Simulation summary

r²SCAN gives BaSr2ZnSi2O8 (P-3m1) (-1.5% biaxial strain in the (11-20) plane) an average volume per atom of 12.9 Å^3/atom. r²SCAN gives SrPdO3 (C2/m, no. 12) a calculated VBM–CBM gap of 1.72 eV. PET-OMAD-S (machine-learned potential) gives SrBeSbH (P3m1) a bulk modulus B of 50 GPa. DFT-LDA predicts that Sr3AsClBr2 (P4/mmm, no. 123) has a Debye temperature Θ_D from the average sound velocity of 249.2 K.